First-principles data

formula & symmetry & system & method & remark & energy per 20-atom cell relative to the nonmagnetic state [eV] \\
\hline
MoP & P$\bar{6}$m2 & isolated [10$\bar{1}$0] nanowire with a diameter of 0.81 nm, made, 20 atoms per repeat, as Mo10P10, in a competing spin state with moments of up to 0.22 μB that sum to 0.07 μB & r2SCAN meta-GGA & partly reconstructed from the ideal cut & 0.001 \\